Relaxed structures from a DFT study of interstitial C next to interstitial N in SiC (P63mc)

They can include metastable forms and reference structures, such as a clean host or a free molecule. Learned potentials proposed many of the starting structures, and made any amorphous part.

A periodic cell (C81NSi80, charge +1), relaxed in HSE06:
162
Lattice="-6.1457 10.6446 0 7.6821 -2.6612 -10.0564 -12.2914 -5.3223 0" pbc="T T T"
Si 1.535 -2.658 -10.053
Si 0.006 0.003 -10.052
Si -7.628 2.696 -10.054
Si -4.491 -7.842 -10.043
Si -3.047 -5.26 -10.049
Si -0.023 -5.303 -10.044
Si -1.526 -2.641 -10.045
Si -9.034 0.033 -10.041
Si -6.076 -0.007 -10.045
Si -3.069 -0.036 -10.042
Si -4.613 2.648 -10.047
Si -1.612 2.573 -10.039
Si -0.322 5.133 -9.966
Si -3.185 5.295 -10.039
C -6.15 -5.331 -8.186
C -3.075 -5.316 -8.169
C -7.69 -2.656 -8.183
C -4.619 -2.667 -8.173
C -1.539 -2.657 -8.154
C 1.537 -2.661 -8.166
C 4.611 -2.669 -8.185
C -9.213 0.021 -8.191
C -6.136 -0.004 -8.164
C -3.074 -0.016 -8.153
C 0 0.004 -8.164
C 3.076 0.003 -8.18
C -1.567 2.641 -8.158
C -10.737 2.653 -8.194
C -7.671 2.671 -8.172
C -4.616 2.654 -8.159
C 1.532 2.67 -8.183
C -6.157 5.33 -8.156
C -3.105 5.304 -8.159
C -0.043 5.296 -8.149
Si -6.157 -3.555 -7.553
Si 1.543 -0.882 -7.554
Si 4.606 -0.893 -7.554
Si -0.009 1.784 -7.554
Si 3.068 1.777 -7.554
Si 1.532 4.438 -7.566
Si -3.072 7.083 -7.555
Si -0.004 7.09 -7.568
Si -4.614 -6.204 -7.547
Si -3.085 -3.548 -7.537
Si -0.003 -3.541 -7.523
Si -7.673 -0.889 -7.541
Si -4.609 -0.899 -7.527
Si -1.533 -0.888 -7.52
Si -9.199 1.787 -7.539
Si -6.144 1.77 -7.532
Si -3.09 1.755 -7.519
Si -7.686 4.445 -7.532
Si -4.633 4.428 -7.52
Si -1.582 4.408 -7.508
C -7.683 -6.216 -5.664
C -6.168 -3.558 -5.665
C -3.103 -3.563 -5.656
C -9.224 -3.54 -5.663
C -10.748 -0.866 -5.677
C -7.682 -0.883 -5.655
C 1.554 -0.875 -5.667
C -12.278 1.765 -5.681
C -9.208 1.783 -5.658
C 0.002 1.805 -5.675
C -10.769 4.421 -5.665
C -3.048 7.084 -5.676
C -4.611 -0.897 -5.638
C -1.521 -0.888 -5.611
C -6.147 1.773 -5.644
C -3.08 1.761 -5.631
C -7.688 4.442 -5.643
C -4.623 4.435 -5.632
C -1.55 4.426 -5.632
C -6.14 7.113 -5.613
Si -10.748 -2.632 -5.051
Si 0.031 0.042 -5.073
Si -13.803 2.653 -5.052
Si -4.559 7.992 -5.074
Si -9.203 -5.311 -5.043
Si -6.153 -5.33 -5.038
Si -7.691 -2.657 -5.036
Si -4.642 -2.674 -5.031
Si -1.579 -2.684 -5.02
Si -9.212 0.013 -5.034
Si -6.144 0.001 -5.023
Si -3.074 -0.014 -5.009
Si -10.751 2.65 -5.039
Si -7.675 2.668 -5.023
Si -4.613 2.659 -5.018
Si -1.542 2.653 -5.021
Si -9.241 5.303 -5.032
Si -6.155 5.332 -5.01
Si -3.081 5.321 -5.022
Si 0 5.32 -5.041
C -4.721 -2.688 -3.153
C -10.721 -2.566 -3.166
C -12.291 -0.007 -3.154
C 0.134 0.201 -3.208
C -13.731 2.646 -3.167
C -10.743 2.626 -3.156
C -9.292 5.235 -3.154
C -12.302 5.306 -3.15
C -7.991 7.804 -3.155
C -4.368 8.001 -3.207
C -9.183 -5.299 -3.145
C -7.71 -2.649 -3.15
C -9.199 0.032 -3.149
C -6.141 0.003 -3.137
C -3.06 -0.036 -3.12
C -1.535 2.647 -3.136
C -7.667 2.672 -3.139
C -4.606 2.662 -3.136
C -3.079 5.33 -3.137
C -6.165 5.354 -3.122
Si -5.532 9.226 -2.617
Si -7.657 -4.414 -2.512
Si -10.653 -4.284 -2.529
Si -12.292 -1.768 -2.521
Si -6.198 -1.77 -2.512
Si -3.238 -1.817 -2.494
Si -9.203 -1.72 -2.515
Si -13.814 0.883 -2.521
Si -10.755 0.873 -2.515
Si -7.666 0.906 -2.51
Si -4.6 0.886 -2.507
Si -1.505 0.864 -2.518
Si -12.238 3.536 -2.516
Si -9.233 3.495 -2.513
Si -3.069 3.549 -2.518
Si -15.182 3.563 -2.529
Si -6.135 3.56 -2.507
Si -7.797 6.085 -2.494
Si -10.787 6.185 -2.513
Si -4.609 6.249 -2.518
C -6.993 8.381 -2.323
C -6.808 8.485 -1.003
N -5.602 9.184 -0.736
C -10.668 -4.337 -0.634
C -12.293 -1.78 -0.628
C -6.202 -1.765 -0.62
C -9.212 -1.733 -0.621
C -1.495 0.832 -0.63
C -13.824 0.889 -0.628
C -10.762 0.867 -0.62
C -7.672 0.9 -0.617
C -4.599 0.887 -0.62
C -12.251 3.539 -0.621
C -9.237 3.489 -0.62
C -3.071 3.549 -0.629
C -15.234 3.577 -0.632
C -6.137 3.56 -0.619
C -7.792 6.078 -0.604
C -13.801 6.233 -0.621
C -10.783 6.188 -0.62
C -4.631 6.274 -0.629
C -9.386 8.836 -0.605
Si -12.297 -0.01 -0.001
Si -3.079 -0.033 -0.005
Si -4.607 2.663 -0.005
Si -1.533 2.65 -0.011
Si -6.173 5.335 -0.004
Si -3.076 5.332 -0.01

A periodic cell (C81NSi80, charge -1), relaxed in HSE06:
162
Lattice="-6.1457 10.6446 0 7.6821 -2.6612 -10.0564 -12.2914 -5.3223 0" pbc="T T T"
Si -9.216 -0.003 -10.051
Si 3.068 -0.007 -10.051
Si 1.54 2.662 -10.052
Si -0.07 -5.306 -10.008
Si 1.501 -2.623 -10.014
Si -6.164 -0.014 -10.046
Si 6.134 -0.003 -10.047
Si -4.674 2.629 -9.978
Si -7.711 2.655 -10.045
Si 4.609 2.651 -10.046
C -6.146 -5.322 -8.161
C -3.075 -5.339 -8.196
C -7.676 -2.668 -8.158
C -4.6 -2.662 -8.176
C 4.611 -2.662 -8.174
C -1.505 -2.644 -8.218
C -9.219 -0.004 -8.164
C -6.158 -0.007 -8.166
C -3.068 0.007 -8.179
C 0.003 0.013 -8.175
C 3.075 0.001 -8.164
C -7.696 2.645 -8.171
C -10.759 2.66 -8.174
C -1.537 2.668 -8.177
C 1.541 2.662 -8.166
C -6.163 5.32 -8.152
C -3.083 5.334 -8.207
C 0.001 5.328 -8.173
C 1.541 -2.635 -8.146
C -4.641 2.647 -8.123
Si -3.023 -3.554 -7.615
Si -4.606 -0.877 -7.557
Si -1.53 -0.883 -7.554
Si -1.548 4.446 -7.562
Si -4.609 -6.211 -7.531
Si -6.136 -3.552 -7.519
Si 0.01 -3.546 -7.547
Si -7.686 -0.895 -7.53
Si 1.536 -0.873 -7.528
Si 4.612 -0.887 -7.523
Si -9.229 1.773 -7.534
Si -6.169 1.761 -7.514
Si -3.074 1.777 -7.54
Si -0.003 1.783 -7.544
Si 3.076 1.772 -7.532
Si -7.682 4.42 -7.541
Si -4.612 4.44 -7.544
Si 1.533 4.437 -7.54
Si -3.071 7.096 -7.548
Si 0 7.099 -7.539
C -2.948 -3.543 -5.797
C -4.598 -0.868 -5.682
C -1.52 -0.884 -5.662
C -3.063 1.773 -5.653
C 0.002 1.779 -5.654
C -10.746 4.427 -5.651
C -7.658 4.42 -5.697
C -4.59 4.427 -5.655
C -1.53 4.439 -5.663
C -6.1 7.087 -5.665
C -3.053 7.094 -5.656
C -7.666 -6.195 -5.633
C -9.213 -3.546 -5.642
C -6.111 -3.528 -5.609
C -10.754 -0.883 -5.649
C -7.687 -0.888 -5.64
C 1.54 -0.882 -5.643
C -12.284 1.779 -5.647
C -9.22 1.778 -5.644
C -6.15 1.757 -5.632
Si -4.472 -2.678 -5.177
Si -1.475 -2.669 -5.063
Si -9.216 -5.321 -5.023
Si -6.094 -5.299 -4.956
Si -7.679 -2.653 -5.002
Si -12.29 0.008 -5.032
Si -9.221 0.01 -5.024
Si -6.141 -0.02 -5.025
Si -3.061 -0.003 -5.04
Si 0.003 0.005 -5.03
Si -13.817 2.668 -5.026
Si -10.75 2.68 -5.024
Si -7.68 2.681 -5.036
Si -4.606 2.65 -5.031
Si -1.535 2.667 -5.035
Si 1.532 2.666 -5.029
Si -6.136 5.307 -5.044
Si -3.062 5.318 -5.033
Si -9.221 5.372 -5.038
Si -4.582 7.979 -5.032
C -10.032 6.263 -3.478
C -4.025 -2.84 -3.417
C -3.055 0.002 -3.151
C -7.67 2.673 -3.15
C -8.896 5.29 -3.226
C -6.034 5.3 -3.15
C -7.499 7.975 -3.171
C -9.31 -5.327 -3.141
C -10.814 -2.652 -3.146
C -7.83 -2.643 -3.121
C -12.286 0.013 -3.144
C -9.239 0.028 -3.138
C -6.171 -0.002 -3.136
C -0.016 0.006 -3.146
C -13.841 2.623 -3.14
C -4.603 2.627 -3.142
C -10.763 2.716 -3.133
C -1.546 2.666 -3.148
C -12.561 5.236 -3.083
C -3.043 5.298 -3.145
C -4.551 7.972 -3.146
N -5.174 -2.742 -2.558
Si -2.848 -1.765 -2.552
Si -10.806 -4.425 -2.516
Si -7.842 -4.43 -2.481
Si -12.321 -1.761 -2.515
Si -9.316 -1.75 -2.51
Si -13.828 0.869 -2.514
Si -10.763 0.927 -2.515
Si -7.693 0.923 -2.521
Si -4.61 0.851 -2.504
Si -1.54 0.897 -2.517
Si -15.352 3.544 -2.513
Si -12.35 3.517 -2.483
Si -6.122 3.541 -2.518
Si -3.079 3.531 -2.514
Si -9.182 3.596 -2.531
Si -7.523 6.208 -2.518
Si -4.55 6.199 -2.516
Si -6.057 8.876 -2.52
Si -6.419 -1.677 -2.379
Si -11.27 6.214 -2.281
C -9.215 8.855 -0.662
C -10.776 -4.436 -0.629
C -12.316 -1.772 -0.625
C -9.27 -1.761 -0.623
C -13.838 0.878 -0.621
C -10.768 0.899 -0.627
C -7.693 0.919 -0.635
C -4.622 0.874 -0.614
C -1.546 0.885 -0.623
C -15.367 3.547 -0.622
C -12.318 3.533 -0.595
C -6.143 3.55 -0.623
C -3.082 3.54 -0.619
C -9.227 3.557 -0.63
C -13.868 6.224 -0.59
C -7.671 6.216 -0.621
C -4.599 6.207 -0.618
C -6.134 8.871 -0.625
C -6.278 -1.707 -0.516
C -10.83 6.151 -0.507
Si -10.817 8.001 -0.083
Si -10.786 -2.666 -0.006
Si -12.3 0.001 -0.002
Si -9.222 0.02 -0.025
Si -3.081 -0.015 -0.007
Si -0.01 -0.003 0.001
Si -10.759 2.67 -0.003
Si -7.692 2.681 -0.006
Si -9.23 5.323 -0.013
Si -7.68 7.982 -0.004

A periodic cell (C81NSi80, charge +1), relaxed in DD-r2SCAN (15.1% exact exchange):
162
Lattice="-6.1389 10.6329 0 7.6736 -2.6582 -10.0476 -12.2778 -5.3164 0" pbc="T T T"
Si -4.484 -7.832 -10.035
Si -3.042 -5.253 -10.04
Si -0.021 -5.296 -10.036
Si 1.534 -2.653 -10.045
Si -1.524 -2.636 -10.037
Si -9.023 0.035 -10.033
Si -6.068 -0.004 -10.037
Si -3.064 -0.033 -10.034
Si 0.006 0.004 -10.043
Si -4.606 2.647 -10.038
Si -1.608 2.572 -10.03
Si -7.618 2.695 -10.045
Si -0.318 5.131 -9.959
Si -3.179 5.292 -10.03
C -6.141 -5.324 -8.179
C -3.07 -5.308 -8.162
C -7.68 -2.652 -8.177
C -4.613 -2.662 -8.166
C 1.537 -2.656 -8.159
C 4.607 -2.665 -8.178
C -9.201 0.023 -8.185
C -6.127 -0.002 -8.157
C 0.002 0.006 -8.158
C 3.074 0.005 -8.173
C -1.564 2.64 -8.151
C -10.724 2.652 -8.188
C -7.662 2.669 -8.165
C -4.61 2.653 -8.152
C 1.532 2.668 -8.176
C -3.101 5.3 -8.152
C -1.536 -2.652 -8.147
C -3.069 -0.014 -8.146
C -6.148 5.326 -8.149
C -0.041 5.292 -8.145
Si 1.532 4.435 -7.56
Si -0.003 7.083 -7.563
Si -4.607 -6.196 -7.541
Si -6.148 -3.549 -7.546
Si -3.081 -3.542 -7.531
Si -0.001 -3.535 -7.517
Si -7.663 -0.886 -7.535
Si -4.602 -0.897 -7.52
Si -1.53 -0.886 -7.514
Si 1.543 -0.879 -7.548
Si 4.602 -0.89 -7.548
Si -9.188 1.787 -7.533
Si -6.136 1.77 -7.526
Si -3.085 1.755 -7.513
Si -0.007 1.784 -7.547
Si 3.066 1.777 -7.547
Si -7.676 4.442 -7.525
Si -4.626 4.424 -7.514
Si -1.578 4.405 -7.502
Si -3.067 7.077 -7.548
C -7.673 -6.207 -5.659
C -6.159 -3.552 -5.66
C -3.099 -3.558 -5.651
C -9.212 -3.535 -5.658
C -10.735 -0.864 -5.672
C -7.673 -0.88 -5.651
C 1.554 -0.872 -5.662
C -12.264 1.765 -5.677
C -9.197 1.782 -5.654
C 0.003 1.804 -5.669
C -10.756 4.418 -5.661
C -3.044 7.078 -5.67
C -4.605 -0.894 -5.634
C -1.518 -0.885 -5.607
C -6.139 1.773 -5.64
C -3.076 1.761 -5.626
C -7.678 4.439 -5.638
C -4.616 4.432 -5.627
C -1.547 4.423 -5.628
C -6.132 7.107 -5.609
Si 0.033 0.043 -5.067
Si -4.553 7.986 -5.068
Si -9.192 -5.304 -5.039
Si -6.145 -5.322 -5.033
Si -7.682 -2.653 -5.031
Si -4.635 -2.669 -5.027
Si -1.576 -2.68 -5.015
Si -10.735 -2.628 -5.047
Si -9.2 0.015 -5.03
Si -6.136 0.002 -5.019
Si -3.069 -0.012 -5.004
Si -10.738 2.649 -5.035
Si -13.786 2.652 -5.048
Si -7.666 2.666 -5.019
Si -4.607 2.657 -5.013
Si -1.539 2.652 -5.017
Si -9.23 5.298 -5.028
Si -6.147 5.327 -5.006
Si -3.076 5.317 -5.018
Si 0.001 5.316 -5.037
C -10.708 -2.564 -3.164
C -12.276 -0.005 -3.152
C 0.136 0.199 -3.204
C -13.716 2.645 -3.165
C -10.731 2.626 -3.154
C -9.28 5.232 -3.151
C -7.982 7.796 -3.152
C -4.364 7.996 -3.203
C -9.17 -5.291 -3.143
C -4.714 -2.683 -3.15
C -7.699 -2.644 -3.147
C -9.188 0.033 -3.147
C -6.133 0.005 -3.135
C -3.055 -0.034 -3.118
C -1.532 2.646 -3.134
C -7.658 2.67 -3.137
C -4.599 2.661 -3.134
C -12.286 5.302 -3.148
C -6.157 5.35 -3.12
C -3.074 5.326 -3.135
Si -5.529 9.215 -2.613
Si -7.647 -4.407 -2.511
Si -10.64 -4.279 -2.527
Si -12.276 -1.763 -2.519
Si -6.19 -1.766 -2.51
Si -3.234 -1.813 -2.492
Si -9.192 -1.717 -2.513
Si -13.797 0.884 -2.519
Si -10.741 0.875 -2.514
Si -7.657 0.906 -2.508
Si -4.593 0.887 -2.505
Si -1.502 0.865 -2.515
Si -12.225 3.533 -2.514
Si -9.222 3.494 -2.511
Si -3.065 3.546 -2.516
Si -15.165 3.561 -2.527
Si -6.127 3.558 -2.505
Si -7.788 6.08 -2.492
Si -10.775 6.18 -2.511
Si -4.602 6.244 -2.516
C -6.984 8.373 -2.322
C -6.8 8.477 -1.004
N -5.591 9.178 -0.736
C -10.655 -4.33 -0.634
C -12.278 -1.775 -0.628
C -6.193 -1.761 -0.62
C -9.2 -1.73 -0.621
C -1.491 0.833 -0.629
C -13.807 0.89 -0.628
C -10.748 0.868 -0.62
C -7.662 0.901 -0.617
C -4.593 0.888 -0.619
C -12.237 3.537 -0.62
C -9.225 3.487 -0.62
C -3.066 3.547 -0.628
C -15.215 3.574 -0.631
C -6.129 3.557 -0.619
C -7.782 6.074 -0.604
C -13.785 6.228 -0.621
C -10.77 6.183 -0.619
C -4.624 6.269 -0.629
C -9.374 8.827 -0.605
Si -12.282 -0.008 -0.001
Si -3.075 -0.031 -0.005
Si -1.53 2.65 -0.011
Si -4.601 2.661 -0.005
Si -6.165 5.33 -0.004
Si -3.07 5.328 -0.01

A periodic cell (C81NSi80, charge -1), relaxed in DD-r2SCAN (15.1% exact exchange):
162
Lattice="-6.1389 10.6329 0 7.6736 -2.6582 -10.0476 -12.2778 -5.3164 0" pbc="T T T"
Si -0.068 -5.3 -10
Si 7.664 -2.662 -10.046
Si 1.5 -2.621 -10.006
Si -9.206 -0.003 -10.042
Si -6.157 -0.013 -10.037
Si 3.064 -0.007 -10.042
Si 6.127 -0.003 -10.039
Si -4.667 2.628 -9.972
Si 4.604 2.648 -10.037
Si -7.703 2.652 -10.036
Si 1.539 2.659 -10.043
C -6.139 -5.316 -8.154
C -3.072 -5.333 -8.189
C -7.667 -2.665 -8.151
C -4.595 -2.659 -8.17
C 4.606 -2.659 -8.167
C -1.503 -2.641 -8.211
C -9.209 -0.004 -8.157
C -6.151 -0.007 -8.16
C -3.065 0.006 -8.172
C 0.003 0.012 -8.168
C 3.072 0.001 -8.157
C -7.688 2.643 -8.164
C -10.747 2.656 -8.167
C -1.536 2.665 -8.172
C 1.54 2.659 -8.159
C -3.08 5.328 -8.196
C 0 5.322 -8.166
C 1.539 -2.633 -8.14
C -4.635 2.645 -8.119
C -6.156 5.314 -8.146
Si -3.019 -3.551 -7.608
Si -4.601 -0.876 -7.551
Si -1.545 4.44 -7.554
Si -4.603 -6.205 -7.524
Si -6.129 -3.548 -7.513
Si 0.01 -3.542 -7.541
Si -7.677 -0.894 -7.523
Si -1.528 -0.882 -7.548
Si 1.534 -0.873 -7.522
Si 4.607 -0.886 -7.518
Si -9.218 1.771 -7.527
Si -6.161 1.759 -7.509
Si -3.07 1.775 -7.534
Si -0.003 1.78 -7.538
Si 3.073 1.77 -7.525
Si -7.674 4.416 -7.532
Si -4.608 4.434 -7.537
Si 1.532 4.432 -7.534
Si -3.068 7.089 -7.541
Si 0 7.091 -7.532
C -2.944 -3.538 -5.795
C -4.593 -0.867 -5.677
C -1.518 -0.883 -5.657
C -7.65 4.416 -5.691
C -1.528 4.433 -5.657
C -6.093 7.079 -5.661
C -3.051 7.085 -5.651
C -7.66 -6.19 -5.629
C -9.203 -3.542 -5.637
C -6.103 -3.525 -5.603
C -10.742 -0.882 -5.644
C -7.678 -0.887 -5.635
C 1.537 -0.882 -5.639
C -12.271 1.777 -5.642
C -9.21 1.776 -5.639
C -6.143 1.754 -5.628
C -3.06 1.771 -5.649
C 0.002 1.776 -5.65
C -10.736 4.422 -5.645
C -4.585 4.421 -5.65
Si -4.465 -2.674 -5.175
Si -1.473 -2.667 -5.06
Si -9.208 -5.316 -5.018
Si -6.092 -5.295 -4.954
Si -7.67 -2.65 -4.996
Si -12.277 0.007 -5.027
Si -9.211 0.01 -5.019
Si -6.135 -0.02 -5.021
Si -3.058 -0.004 -5.035
Si 0.003 0.005 -5.025
Si -4.601 2.646 -5.026
Si -13.802 2.664 -5.021
Si -10.738 2.677 -5.02
Si -7.671 2.678 -5.032
Si -1.533 2.663 -5.031
Si 1.53 2.663 -5.024
Si -6.129 5.3 -5.039
Si -3.058 5.312 -5.028
Si -9.215 5.369 -5.027
Si -4.577 7.97 -5.028
C -10.016 6.25 -3.478
C -4.017 -2.836 -3.419
C -8.879 5.277 -3.22
C -7.492 7.965 -3.169
C -9.299 -5.321 -3.138
C -10.803 -2.65 -3.143
C -7.825 -2.64 -3.117
C -12.273 0.012 -3.142
C -9.23 0.028 -3.135
C -6.164 -0.003 -3.133
C -3.051 0.001 -3.149
C -0.016 0.005 -3.143
C -13.825 2.621 -3.137
C -4.597 2.624 -3.139
C -10.751 2.713 -3.13
C -7.659 2.668 -3.147
C -1.544 2.662 -3.145
C -12.545 5.232 -3.08
C -6.026 5.294 -3.147
C -3.039 5.292 -3.143
C -4.546 7.963 -3.144
N -5.183 -2.745 -2.58
Si -10.794 -4.421 -2.514
Si -7.833 -4.426 -2.48
Si -12.308 -1.76 -2.513
Si -2.847 -1.765 -2.549
Si -9.307 -1.749 -2.508
Si -4.604 0.85 -2.502
Si -13.812 0.869 -2.512
Si -10.752 0.925 -2.513
Si -7.685 0.921 -2.519
Si -1.538 0.896 -2.514
Si -15.336 3.539 -2.511
Si -12.336 3.515 -2.481
Si -6.114 3.536 -2.516
Si -3.075 3.527 -2.512
Si -9.17 3.589 -2.527
Si -7.513 6.2 -2.516
Si -4.545 6.191 -2.514
Si -6.052 8.865 -2.519
Si -6.411 -1.677 -2.379
Si -11.254 6.211 -2.289
C -9.207 8.844 -0.662
C -10.764 -4.431 -0.628
C -12.302 -1.77 -0.625
C -9.26 -1.758 -0.622
C -13.822 0.878 -0.62
C -10.756 0.898 -0.626
C -7.685 0.917 -0.635
C -4.616 0.874 -0.613
C -1.544 0.884 -0.622
C -15.35 3.543 -0.621
C -12.304 3.53 -0.595
C -6.136 3.546 -0.622
C -3.078 3.536 -0.619
C -9.216 3.552 -0.629
C -13.854 6.217 -0.59
C -7.661 6.209 -0.621
C -4.594 6.2 -0.617
C -6.128 8.861 -0.625
C -6.268 -1.706 -0.518
C -10.818 6.148 -0.515
Si -10.804 7.992 -0.075
Si -10.774 -2.663 -0.005
Si -12.287 0.001 -0.002
Si -9.212 0.02 -0.024
Si -3.078 -0.015 -0.007
Si -10.747 2.666 -0.003
Si -7.683 2.677 -0.006
Si -9.221 5.318 -0.016
Si -7.672 7.972 -0.004
